formula, space group, system, method, remark, result
ferroelectric o-phase (Pca21) HfO2 (001) layer between two grounded Nb (110) contacts, -, "single-domain ferroelectric 8 cation planes thick, misfit taken up by straining bcc Nb, abrupt interfaces, taking P = 0 for cubic fluorite", TASK on r2SCAN+rVV10 geometries, the same calculation in r2SCAN+rVV10 missed its lab check; includes any change in the interface's bonding, n-type SBH difference between polarization states (away from minus toward the electrode) -0.25 eV
adsorbate-free Co(0001), -, "Si atom (in Cl2Si; bonded to 2 Cl, and to 2 Co of the surface) of reacted SiCl4 (split into Cl2Si (on Co) and 2 × Cl (on Co)), coverage 1.19 × 10¹⁴ cm⁻²", r2SCAN+rVV10, other products may be lower, shortest Si–Cl bond length 2.06 Å; longest Si–Cl bond 2.09 Å; shortest Si–Co_surf bond distance 2.14 Å; largest Si(adsorbate)–Co(surface) bond distance 2.35 Å; height relative to the topmost heavy atom of the surface before adsorption 1.9 Å
aqueous-phase Ta–O bond scission in the Ta2O5 cluster model TaO(OH)2-OTaO(OH)2 by CH3COOH, -, "3 extra explicit H2O, [etchant] = 1 M, incoming ligand coordinates to the metal first", r2SCAN-D4/SMD//B3LYP-D4, "this method missed its lab check; the change with temperature is unreliable; the metal has fewer neighbors than in many solids, so may react far more easily than its film; the metal may hold too few waters; ωB97M-V's barriers on metals are below measured ones; forms with a further bridge, which can be much lower, were left out", log10 of the Eyring rate constant per bond (s⁻¹) at 80 °C and 1 M etchant 1.9
amorphous In-Ga-Zn oxide (In:Ga:Zn = 4:1:1), -, "O atom (neighbours In at 2.06 Å (which has 5 O), In at 2.10 Å (5 O), In at 2.13 Å (5 O); 2.61 Å from the defect) at an O vacancy (charge 0; the missing O was bonded to 2 In and 2 Ga; nearest metals Ga at 1.5 Å, Ga at 1.7 Å, In at 2.3 Å, In at 2.4 Å and Ga at 3.4 Å), 1 eV broadening, energy scale calibrated to ZnO's measured peak", r2SCAN with half a core hole, not checked against measurements; a learned potential made the glass; the structure isn't a minimum in HSE06, "σ_peak (O K-edge absorption, 1st of 2 peaks) 0.97 Mb; O K-edge absorption cross section at the 2nd of 2 peaks 0.76 Mb"
Ge-Si bond breaking by F⁻(aq) in SiGe modeled as a GeH2(SiH3)-SiH3 cluster, -, "3 extra explicit H2O, [etchant] = 1 M, direct route, no adduct", PBE0-D3(BJ)/SMD//B3LYP-D4, this method missed its lab check; ωB97M-V's barriers for Ge and SiGe are far above those from measured etch rates, Gibbs free energy of activation ΔG‡ at 25 °C for the greatest climb from the reactants or any previously reached minimum 174.1 kJ mol⁻¹; log10 of the Eyring rate constant per bond (s⁻¹) at 25 °C and 1 M etchant -17.7
dissociation of adsorbed CHNH into adsorbed HCN and H on Mo(321), -, -, r2SCAN+rVV10//rev-vdW-DF2, the same calculation in rev-vdW-DF2 missed its lab check, activation energy from the adsorbed reactant 1.26 eV
ZnGaInO4, P2/m, "selenium-for-oxygen substitution, ordered cations, at the O site with nearest neighbours 2 Ga + 2 Zn (d_avg = 2.03 Å), spin moment 0 μB in the +2 charge state and 1 μB in the +1 charge state", DD-r2SCAN, one charge is never the lowest (negative U); such values missed their lab check, "Franck–Condon shift d_FC in charge state +2, from the geometry of charge state +1 1.92 eV"
clean ruthenium (0001) surface, -, "reaction HfCp(NMe2)3 → C11H22HfN3* + H* (by C-H scission; HfCp(NMe2)3 = (cyclopentadienyl)tris(dimethylamido)hafnium) at a full inhibitor layer of diethyl sulfide (bound by Et2S → C2H5S* + C2H5*; 2.5 per nm²), supercell area of 1.57 nm²", r2SCAN+rVV10, "not checked against measurements; an unconfirmed saddle; the inhibitors move aside, over an unknown barrier", "transition-state energy referenced to the reactants at infinite separation 0.29 eV; activation energy from the adsorbed state 1.19 eV; change in transition-state energy on inhibition, inhibited minus uninhibited, most favourable site on each surface 3.35 eV"
interstitial nitrogen in an a-HfO2 stack contacted on both sides by Ti3AlC(001) electrodes, -, "in the outermost atomic layer of the electrode at interface 1, areal density 7.2×10¹³ cm⁻²", HSE, one site in one model; run without spin; not checked against measurements, "formation energy at the Fermi energy of the electrode, using the N2 molecule as the chemical potential reference -2.83 eV"
isolated La⁰–Tl⁰ atom pair, -, "collision treated classically, repulsive wall only, lowest state found, as a function of relative translational energy", scalar-relativistic r2SCAN, not checked against measurements, cross section for momentum transfer at an energy of 100 eV 6.22 Å²; cross section for momentum transfer at an energy of 300 eV 4.00 Å²; cross section for momentum transfer at an energy of 1000 eV 2.34 Å²; cross section for momentum transfer at an energy of 3000 eV 1.31 Å²
amorphous SiO2 with 4.1×10¹⁴ OH/cm², -, "reaction O-H* + SiMe2(nOct)(NMe2) → O-SiMe2(nOct)* + HNMe2 (SiMe2(nOct)(NMe2) = (dimethylamino)dimethyl(octyl)silane), supercell area of 2.90 nm²", ωB97M-V//r2SCAN+rVV10, not checked against measurements; one patch of a glass that a learned potential made; the slab has a lower form, "reaction energy between isolated reactants and isolated products -1.14 eV; ΔE_r for non-interacting reactants going to non-interacting products, with the surface annealed -1.27 eV"
"GeH2(SiH3)-SiH3 + 2 HF reaction (aqueous, Ge-Si cleavage, SiGe cluster model)", -, "3 additional explicit water molecules, 1 M preassociated etchant, direct pathway without adduct formation", ωB97M-V/C-PCM//B3LYP-D4, this method missed its lab check; ωB97M-V's barriers for Ge and SiGe are far above those from measured etch rates, Gibbs free energy of activation ΔG‡ at 25 °C for the greatest climb from the reactants or any previously reached minimum 196.6 kJ mol⁻¹; lg(k/s⁻¹) per bond from Eyring theory at 25 °C and c(preassociated etchant) = 1 mol/L -21.7
P substituting for Al at the Σ5 (310)[001] symmetric tilt grain boundary in RuAl with the CsCl structure, -, one impurity atom per 0.84 nm², RPBE, not checked against measurements, "solute-induced change in the work of separation per solute atom in the Rice-Wang model, lowest-energy site on either fracture surface (negative = embrittling) -0.01 eV"
gaseous CH2CHCHCHCCH, -, "10 Pa partial pressure, N2 buffer gas at 100 Pa", unimolecular rate theory on r2SCAN-D4//PBE0-D3(BJ), the same calculation in ωB97M-V missed its lab check on main-group rates; faster routes may be missing, common logarithm of the upper bound to the total one-step unimolecular thermal decomposition rate in s⁻¹ at 100 °C -34.8; common logarithm of the upper bound to the total one-step unimolecular thermal decomposition rate in s⁻¹ at 200 °C -23.9; common logarithm of the upper bound to the total one-step unimolecular thermal decomposition rate in s⁻¹ at 300 °C -16.7; common logarithm of the upper bound to the total one-step unimolecular thermal decomposition rate in s⁻¹ at 400 °C -11.6; temperature at which the upper bound on the total single-step unimolecular decomposition rate constant reaches 0.01 s⁻¹ 730 °C
"vacancy-compensated Y-doped Pca2₁ ZrO2, Y on 6.25% of cation sites and vacancies on 1.56% of O sites", -, "on a (001) polar-phase template at +2% epitaxial strain, in its own energetically favored orientation, one Zr30Y2O63 quasirandom configuration", r2SCAN+rVV10, -, average Bader charge of Y 2.24 e; average Bader charge of Zr 2.69 e; average Bader charge of O -1.35 e
substitutional fluorine impurity (F_O) in amorphous In-Ga-Zn-O of composition In:Ga:Zn = 2:1:1, -, "O site originally coordinated by Zn (1.94 Å) and three In (2.12, 2.14 and 2.19 Å)", DD-PBE0, a learned potential made the glass; not checked against measurements; one site in one model, "V_O filling energy per ½F2 (charge 0 vacant, +1 occupied, ε_F at the CBM, negative if energy is released) -3.97 eV; V_O filling energy per ½F2 (charge +2 vacant, +1 occupied, ε_F at the CBM, negative if energy is released) -4.96 eV"
gas-phase dissociative ionization e⁻ + nBuOH → nBu⁺ (rearranged) + OH + 2 e⁻, -, parent molecule: 1-butanol, r2SCAN-D4//ωB97X-D3(BJ), -, 0 K thermochemical threshold energy 10.78 eV
isolated Ti⁰–Hg⁰ atom pair, -, "state: lowest found, energy reference: free atoms", scalar-relativistic r2SCAN, not checked against measurements; r2SCAN's free Ti atom has a configuration that isn't the lowest in CCSD(T), interaction potential at an internuclear distance of 1.6 Å 15.36 eV; interaction potential at an internuclear distance of 1.8 Å 6.866 eV; interaction potential at an internuclear distance of 2 Å 2.804 eV; interaction potential at an internuclear distance of 2.2 Å 0.873 eV; interaction potential at an internuclear distance of 2.4 Å 0.001 eV; interaction potential at an internuclear distance of 2.6 Å -0.344 eV
hydrogenated amorphous silicon carbide (SiC:H) with 42% H (modelled as Si40C44H60), -, "reaction Si-H + H2 → Si-H + H2 of one molecule with one Si-H bond, at one 1.5 Å bond picked as typical, with the attacked Si bonded to 1 H and 3 C, and the leaving H to 1 Si", transition-state theory on r2SCAN+rVV10, not checked against measurements; the glass is a bond-switching model; other bonds change too; no tunnelling or back reaction, log10(A/s⁻¹) at 900 °C (ZPE term included in A) 11.9
Cl-terminated Si(100)-(2×1) (one Cl per dimer atom), -, "one impact of a neutral 5 eV Cl atom, incident along the normal, aimed at a point 0.1 Å from the highest Si atom, on a line that passes 0.75 Å from Cl 1.9 Å above the top and 0.10 Å from Si at the top, slab at 0 K, depths below the host's highest atom, negative above it", r2SCAN molecular dynamics, "one trajectory, not a mean", depth of the impinging particle after 88.4 fs of simulation time -3.00 Å; depth of the impinging particle after 129.9 fs of simulation time -2.91 Å; depth of the impinging particle after 171.9 fs of simulation time -3.01 Å; depth of the impinging particle after 213.7 fs of simulation time -2.69 Å; depth of the impinging particle after 285.3 fs of simulation time -1.88 Å; depth of the impinging particle after 324.3 fs of simulation time -1.51 Å
bcc W, -, "N_i migration, path: the lowest for long-range travel", GGA-PBEsol, this method missed its lab check, "migration energy E_m at ΔV/V_0 = -1.5% (hydrostatic) 0.841 eV; migration energy E_m at ΔV/V_0 = +1.5% (hydrostatic) 0.747 eV; migration energy at -2% biaxial strain in the (110) plane for the most favorable orientation 0.884 eV; migration energy at +2% biaxial strain in the (110) plane for the most favorable orientation 0.878 eV; activation energy for migration in the most favorable orientation, uniaxially stressed along [100] to -1% strain 0.832 eV; activation energy for migration in the most favorable orientation, uniaxially stressed along [100] to +1% strain 0.935 eV"
C, Fd-3m, "complex formed by interstitial carbon and interstitial carbon, charge -1, spin 1/2, about C1 symmetry, nucleus: C with 4 C at 1.50 to 1.55 Å, 2.54 Å from the atom with the most spin", DD-PBE0 on HSE06 geometries, -, ¹³C Fermi contact term a 29.1 MHz; axial component b of the carbon-13 hyperfine tensor (A∥ = a + 2b) 2.56 MHz; spin density integrated over the atom's Voronoi cell 0.023 electrons
Bi2AuLa, P4/nmm, structure optimized with r2SCAN, r2SCAN with spin–orbit coupling, "without dispersion, so weakly bound layers or chains may lie too far apart", "(ρ₀λ)_a, constant mean free path 27.8 ×10⁻¹⁶ Ω m²; resistivity–mean free path product for transport along c, constant-λ approximation 65.2 ×10⁻¹⁶ Ω m²; resistivity × mean free path (constant MFP, based on direction-averaged conductivity) 34.4 ×10⁻¹⁶ Ω m²"
pre-reaction complex of the gas-phase protolysis AlCl3 + H2O2 → Al(OOH)Cl2 + HCl, -, calculated as a singlet, ωB97M-V//ωB97X-D3(BJ), not checked against measurements, relative enthalpy at 298 K (vs. separated reactants) -103.6 kJ mol⁻¹